DFT results

| Crystal | Space group | Case | Method | Remark | Result |
|---|---|---|---|---|---|
| gas-phase dissociation SiCl(NHMe) → SiCl + NHMe | - | - | CCSD(T)//ωB97X-D3(BJ) | not checked against measurements | BDE(0 K) 4.31 eV |
| intermetallic ScCu4In | F-43m | crystal structure from r2SCAN | DFT-PBEsol | - | v_F (Fermi-surface average) 4.46 ×10⁵ m/s |
| ZrO2 + 12.5 at.% Y + 12.5 at.% Ta (cation basis), orthorhombic Pbca, antipolar | - | cell and ions relaxed to zero stress, single Zr24Y4Ta4O64 SQS cell | HSE06 on r2SCAN+rVV10 geometries | not checked against measurements | calculated bandgap energy (counting any defect levels) 5.07 eV |
| free pair of neutral calcium and bismuth atoms | - | vs. E_cm, classical scattering on the repulsive part of V(r), lowest state found | scalar-relativistic MP2 | not checked against measurements; less sure, as one determinant describes the pair poorly | momentum-transport cross section for collisions at 100 eV 5.21 Å²; momentum-transport cross section for collisions at 300 eV 3.12 Å²; momentum-transport cross section for collisions at 1000 eV 1.64 Å²; momentum-transport cross section for collisions at 3000 eV 0.849 Å² |